First-principles data

Within CCSD(T)//ωB97X-D3(BJ), the gas-phase dissociative ionization e⁻ + CuCl(PH3) → Cu(PH3)⁺ + Cl + 2 e⁻ (remark: not checked against measurements) is found to have a thermochemical threshold energy at 0 K of 10.90 eV. Within r²SCAN, an O atom (bonded to 3 In and 1 Zn; 3.29 Å from the defect) at an O vacancy (charge 0; the missing O was bonded to 4 In; nearest metals In at 1.8 Å, In at 2.0 Å, In at 2.8 Å, In at 2.8 Å and In at 3.7 Å) in amorphous In-Zn oxide (In:Zn = 5:1) (remark: not checked against measurements; a learned potential made the glass; the structure isn't a minimum in HSE06; it may ionize in a larger cell; includes a lasting rearrangement of the glass; with the core hole its sign may differ) is found to have an initial-state O 1s binding-energy shift (relative to its element's mean in the defect-free film) of 0.19 eV and an initial-state O 1s binding-energy shift (relative to the same atom without the defect) of 0.02 eV. Within r2SCAN+rVV10, tricarbonyl(cycloheptatriene)molybdenum adsorbed on a full inhibitor layer of butanethiol (bound by BuSH → C4H9S* + ½ H2; 5.6 per nm²) on clean TiN(100) (1.78 nm² cell) (remark: its electronic state is in doubt; the reference layer relaxed to a lower form) is found to have a shortest distance from the molecule's H to an inhibitor's H of 2.26 Å, a height of the precursor's Mo above the undisturbed layer's top heavy atom of 4.0 Å and a net Bader charge of the adsorbed molecule of -0.01 e. wurtzite Al0.75Sc0.25N with Gd on 8.33% of the cation sites (stress-free, one quasi-random Al32Sc12Gd4N48 cell) was studied in LDA, where its longitudinal sound speed along c at open circuit equals 8.09 km/s. Within ωB97M-V/SMD//B3LYP-D4, the intermediate in the aqueous cleavage of the Ge-H bond of Ge(SiH3)2(OH)-H (a cluster model of SiGe) by F⁻ (3 further explicit waters, etchant at 1 mol/L, associative path; at this point: adduct) is found to have a Ge-H Wiberg bond order (bond to the leaving group) of 0.94, an intrinsic atomic orbital charge on the central Ge of 0.50 e, an intrinsic atomic orbital charge on the leaving H of -0.09 e and a Ge-F Wiberg bond order (new bond) of 0.17. Within r2SCAN+SOC + Boltzmann transport with a constant mean free path, In3 Pd2 (P3̄m1) (r2SCAN structure) (remark: the same calculation in r2SCAN missed its lab check) is found to have an ordinary weak-field Hall coefficient at 295 K (negative if electron-like) (field along a) of 2.27 ×10⁻¹⁰ m³/C, an ordinary weak-field Hall coefficient at 295 K (negative if electron-like) (field along c) of 2.83 ×10⁻¹⁰ m³/C and an ordinary weak-field Hall coefficient at 295 K (negative if electron-like) (averaged over directions) of 2.46 ×10⁻¹⁰ m³/C. A S_O center in beta-Ga₂O₃ (threefold (two octahedral Ga neighbors) O site, neutral, 1e20 defects/cm³, averaged over directions) was studied in PBEsol (partly with r2SCAN force constants) + T-matrix and Boltzmann transport (remark: the same calculation in r2SCAN missed its lab check), where its lattice thermal conductivity at 300 K (free paths limited by boundaries to 20 nm) equals 5.41 W/(m K), its lattice thermal conductivity at 300 K (free paths limited by boundaries to 100 nm) equals 8.71 W/(m K) and its lattice thermal conductivity at 300 K (free paths limited by boundaries to 1000 nm) equals 13.1 W/(m K). Within RPBE, B2 Lu1 Ru3 (P6/mmm) (remark: not checked against measurements; the lattice has imaginary phonons at 295 K in one or more functionals) is found to have a Fermi surface area summed over both spins of 26.6 Å⁻², a mean Fermi velocity of 4.39 ×10⁵ m/s and a density of states at the Fermi level of 0.613 states/(eV atom). Within optB88-vdW//r2SCAN+rVV10, the reaction Mo(MeCp)(CO)2(NO) → O* + C8H7MoNO2* (Mo(MeCp)(CO)2(NO) = dicarbonyl(methylcyclopentadienyl)(nitrosyl)molybdenum) on bare W(110) (1.13 nm² cell) (remark: not checked against measurements) is found to have a reaction energy (from the separated reactants to the adsorbed products) of -9.91 eV. Within r2SCAN+rVV10 with PBEsol's Born charges and ε∞, TiO₂ in the rutile structure ((110) film strained 50% of the way to the lattice of RhO2, space group Ima2, the ideal rutile cell's axes a ≤ b, single domain at 0 K and fixed strain) (remark: this method missed its lab check; functionals disagree on how polar it is; undoped rutile TiO2 comes out much too soft) is found to have a mean static permittivity of 2150, a static permittivity normal to the film of 300, a static permittivity along a of 282, a static permittivity along b of 282 and a static permittivity along c of 5890. the reaction HCl* → Cl* + H* on Co/Si-terminated CoSi(100) precovered with 8.5 Cl per nm² (1.17 nm² cell) was studied in r2SCAN+rVV10//rev-vdW-DF2 (remark: the same calculation in rev-vdW-DF2 missed its lab check on clean surfaces' barriers; the surface itself rearranges; the slab's lower magnetic state isn't used), where its activation barrier from the adsorbed reactant equals 0.77 eV and its energy of the transition state relative to the gas-phase reactant equals 0.54 eV. Within CCSD(T)//ωB97X-D3(BJ), the gas-phase dissociation WO2I → WOI + O (remark: not checked against measurements; some of this molecule's thresholds have a large triples correction) is found to have a bond dissociation energy at 0 K of 7.12 eV. Within RPBE//rev-vdW-DF2, the reaction of adsorbed WO(OH)Cl₂ with adsorbed H to form adsorbed WOCl₂ and adsorbed H₂O on the Si-terminated (112) surface of WSi₂ in the tetragonal structure (remark: the surface itself rearranges; the saddle is only one stage's, and another may be higher; DFT didn't follow the whole path) is found to have an activation barrier from the separately adsorbed reactants of 1.68 eV. Within r2SCAN with HSE06 band edges + a polaron self-interaction correction, Gd on Zr's site in ZrSiO4 (I41/amd) (remark: this method missed its lab check on levels) is found to have a zero phonon line (electron capture at charge 0) of 5.65 eV, a relaxation energy (electron capture at charge 0) of 1.02 eV, a mean phonon energy (electron capture at charge 0) of 75 meV, a lower bound on the Huang Rhys factor (electron capture at charge 0) of 13.7, a classical barrier to nonradiative capture (electron capture at charge 0) of 5.22 eV and an emission width at 300 K (electron capture at charge 0) of 0.69 eV. Ir₆₅Al₃₅ as a non-crystalline solid (melt-quenched) was studied in LDA on PBEsol geometries (remark: a learned potential made the glass), where its density of states at the Fermi level equals 0.66 states/(eV atom). one Al atom on free-standing pristine monolayer GaSe was studied in HSE06+rVV10 on r2SCAN+rVV10 geometries (remark: the same calculation in r2SCAN+rVV10 missed its lab check; may not be converged), where its binding energy (at its deepest site, against the free atom, positive if bound) equals 0.85 eV.